Calculated properties

isolated manganese adatom on the (111) surface of platinum subjected to 3% tensile biaxial strain
functional: PBEsol
closest Pt separation at the diffusion saddle point (lowest-barrier hop): 2.39 Å
z_TS − z_top(clean) for the lowest-barrier hop: 1.74 Å
Bader charge at the saddle point of the lowest-barrier hop: 0.81 e
abs(μ_spin) on the adatom (Hirshfeld, easiest-hop saddle): 4.25 Bohr magnetons